Oxygen hopping between interstitial positions in palladium silicide (P-62m, No. 189) (along [001], the fastest diffusion direction, p(H$_{2}$O) = p(H$_{2}$) = 1 bar, assuming a dilute solution and no compound formation) was studied in PBEsol + harmonic transition-state theory on rescaled r2SCAN geometries and vibrations (remark: not checked against measurements; one saddle of the network is mostly a move of host atoms, with an assumed prefactor; reaching this path from the most stable site may cost more), where its log₁₀ of the permeability Φ (atoms m⁻¹ s⁻¹) at 100 °C equals -24.3, its log₁₀ of the permeability Φ (atoms m⁻¹ s⁻¹) at 400 °C equals -4.3 and its log₁₀ of the permeability Φ (atoms m⁻¹ s⁻¹) at 800 °C equals 5.2.

Within r2SCAN + harmonic transition-state theory, fluorine hopping between interstitial positions in titanium disilicide (Cmcm, No. 63) (along [001], the fastest diffusion direction, p(HF) = p(H$_{2}$) = 1 bar, assuming a dilute solution and no compound formation) (remark: not checked against measurements) is found to have a log₁₀ of the permeability Φ (atoms m⁻¹ s⁻¹) at 100 °C of -30.4, a log₁₀ of the permeability Φ (atoms m⁻¹ s⁻¹) at 400 °C of -9.0 and a log₁₀ of the permeability Φ (atoms m⁻¹ s⁻¹) at 800 °C of 0.9.